Computed values

When CuMg$_4$Pt in I422 is calculated with BLYP (remark: doubtful), the DOS within ~0.2 eV of E$_F$ is 0.472 states/eV per atom.